First-principles data

compound  symmetry  case  method  remark  result
NbNiTe5  Cmcm  CB electrons  HSE06+SOC  -  Seebeck coefficient at 600 K and a carrier concentration of 1e+18 cm⁻³ 0 μV K⁻¹; Seebeck coefficient at 600 K and a carrier concentration of 1e+19 cm⁻³ 0 μV K⁻¹; Seebeck coefficient at 600 K and a carrier concentration of 1e+20 cm⁻³ 0 μV K⁻¹; Seebeck coefficient at 600 K and a carrier concentration of 1e+21 cm⁻³ 0 μV K⁻¹
PuI2F  R3m  -  r2SCAN+rVV10  -  computed E_gap with SO coupling 0.39 eV
CaPt4Si12  Im-3  -  DFT-r2SCAN  -  platinum electric field gradient (Vzz) 9.12 ×10²¹ V/m²; asymmetry parameter η of the Pt EFG tensor 0.00
Tl2Hg2NiCl8  C2/m  -  DFT-HSE06  -  computed E_gap 3.36 eV
Zr2CuGe4  Cmcm  electrons  r2SCAN+SOC  The undoped crystal's own electrons and holes change the coefficient by 10 μV/K or more up to 10²⁰ per cm³ at 300 K, up to 10²¹ at 600 K and up to 10²¹ at 900 K, and the second set's often at heavier doping and lower temperature too. Those values, of which some even have their sign reversed, hang on the overlap, and on giving electrons and holes the same relaxation time  Seebeck coefficient at 900 K and a carrier concentration of 1e+18 cm⁻³ 12 μV K⁻¹; Seebeck coefficient at 900 K and a carrier concentration of 1e+19 cm⁻³ 12 μV K⁻¹; Seebeck coefficient at 900 K and a carrier concentration of 1e+20 cm⁻³ 13 μV K⁻¹; Seebeck coefficient at 900 K and a carrier concentration of 1e+21 cm⁻³ 16 μV K⁻¹
SrNiP  P6_3/mmc  -  DFT-r2SCAN  -  daylight transmittance of a 10 nm film 47 %
strontianite (SrCO3)  Pnma  interstitial Cu, in the growth that favours it most  r2SCAN with HSE06 band edges  further charges may be stable  formation energy (charge +2, Fermi level at VBM) -1.52 eV; formation energy (charge +1, Fermi level at VBM) -0.54 eV
ZrNiIrIn  F-43m  iridium-193 Mössbauer spectra  DFT-r2SCAN  -  quadrupole splitting ΔEQ of Ir 0.15 mm/s; iridium electric field gradient (Vzz) 1.00 ×10²¹ V/m²; asymmetry parameter η of the Ir EFG tensor 0.00
NbIr3  Pm-3m  -  DFT-r2SCAN  -  iridium electric field gradient (Vzz) -1.66 ×10²¹ V/m²; asymmetry parameter η of the Ir EFG tensor 0.00; magnitude of CQ(Ir) 32.8 MHz; maximum iridium nuclear quadrupole resonance (NQR) frequency 16.4 MHz
CaBi2O5  Cmcm  -  r2SCAN+SOC  The undoped crystal's own electrons and holes change the coefficient by 10 μV/K or more up to 10²¹ per cm³ at 300 K, up to 10²¹ at 600 K and up to 10²¹ at 900 K, and the second set's often at heavier doping and lower temperature too. Those values, of which some even have their sign reversed, hang on the overlap, and on giving electrons and holes the same relaxation time. r2SCAN can close a real gap. HSE06 gives these bands no gap  thermoelectric power of the undoped crystal parallel to the a axis at 300 K -2 μV K⁻¹
Rb3MnH5  I4/mcm  -  r2SCAN+SOC  -  orbital moment per Mn atom (M ∥ c) 0.002 Bohr magnetons; orbital moment μL of Mn for spins parallel to the a axis 0.002 Bohr magnetons
α-V2O5  Pmmn  CB electrons  HSE06+SOC  -  Seebeck coefficient at 300 K and a carrier concentration of 1e+20 cm⁻³ -255 μV K⁻¹; Seebeck coefficient at 300 K and a carrier concentration of 1e+21 cm⁻³ -95 μV K⁻¹
NaBiCu2F8  I422  -  DFT-r2SCAN  -  √⟨u²⟩ per Cartesian component for Na at 298 K 0.121 Å; √⟨u²⟩ per Cartesian component for Bi at 298 K 0.085 Å; √⟨u²⟩ per Cartesian component for Cu at 298 K 0.099 Å; √⟨u²⟩ per Cartesian component for F at 298 K 0.129 Å
CuInP2Se6  P-31c  holes  r2SCAN+SOC  The undoped crystal's own electrons and holes change the coefficient by 10 μV/K or more up to 10¹⁹ per cm³ at 600 K and up to 10²⁰ at 900 K, and the second set's often at heavier doping and lower temperature too. Those values, of which some even have their sign reversed, hang on the gap, and on giving electrons and holes the same relaxation time. r2SCAN usually makes a gap too narrow  maximum PF/τ at 600 K 18 ×10¹⁰ W/(m K² s)
YP3O9  Cc  -  DFT-r2SCAN  -  √⟨u²⟩ per Cartesian component for Y at 298 K 0.089 Å; √⟨u²⟩ per Cartesian component for P at 298 K 0.093 Å; √⟨u²⟩ per Cartesian component for O at 298 K 0.130 Å
Ti2Co3Ni3  Pmmm  -  r2SCAN+SOC  -  magnetic anisotropy constant K 0.065 MJ/m³; MAE 0.012 meV per magnetic atom; anisotropy field Ba 0.48 T; magnetic hardness parameter 0.84; theoretical limit of the magnetic energy product (BH)_max 23 kJ/m³
BiSb3Te6  R-3m  CB electrons  r2SCAN+SOC  The undoped crystal's own electrons and holes change the coefficient by 10 μV/K or more up to 10¹⁸ per cm³ at 300 K, up to 10¹⁹ at 600 K and up to 10²⁰ at 900 K, and the second set's often at heavier doping and lower temperature too. Those values, of which some even have their sign reversed, hang on the gap, and on giving electrons and holes the same relaxation time. r2SCAN usually makes a gap too narrow. HSE06 gives these bands a gap of 0.14 eV  Seebeck coefficient at 900 K and a carrier concentration of 1e+18 cm⁻³ 44 μV K⁻¹; Seebeck coefficient at 900 K and a carrier concentration of 1e+19 cm⁻³ 21 μV K⁻¹
La2Pd2AsPO2  P4mm  -  DFT-r2SCAN  -  u_rms of P along c at 298 K 0.109 Å; rms vibrational amplitude of phosphorus in a direction perpendicular to c at 298 K 0.094 Å; u_rms of O along c at 298 K 0.096 Å; rms vibrational amplitude of oxygen in a direction perpendicular to c at 298 K 0.080 Å
Mn3VO8  Cmc2_1  -  r2SCAN+U  -  square root of the a-axis mean-square displacement of Mn at 298 K 0.054 Å; Mn rms displacement from equilibrium along b, ⟨u_b²⟩^(1/2), at 298 K 0.054 Å; u_rms of Mn along c at 298 K 0.063 Å; square root of the a-axis mean-square displacement of V at 298 K 0.067 Å; V rms displacement from equilibrium along b, ⟨u_b²⟩^(1/2), at 298 K 0.061 Å; u_rms of V along c at 298 K 0.057 Å
Hf2Fe2Ir2ZnAl  P-4m2  -  r2SCAN+SOC  -  orbital moment per Ir atom (M ∥ c) 0.019 Bohr magnetons
FrLaHgS3  Cmcm  -  r2SCAN+rVV10  -  mercury electric field gradient (Vzz) -26.7 ×10²¹ V/m²; asymmetry parameter η of the Hg EFG tensor 0.08; magnitude of CQ(Hg) 250 MHz; maximum mercury nuclear quadrupole resonance (NQR) frequency 125 MHz
Y2Pt2Al  C2/c  -  DFT-r2SCAN  -  platinum electric field gradient (Vzz) 29.1 ×10²¹ V/m²; asymmetry parameter η of the Pt EFG tensor 0.44
ZnAl4As4Se  R3m  -  HSE06+SOC  -  thermoelectric power of the undoped crystal parallel to the a axis at 900 K -496 μV K⁻¹; intrinsic c-axis thermopower at 900 K -831 μV K⁻¹
ZrAuAl  Pnma  -  DFT-r2SCAN  -  gold electric field gradient (Vzz) 12.6 ×10²¹ V/m²; asymmetry parameter η of the Au EFG tensor 0.27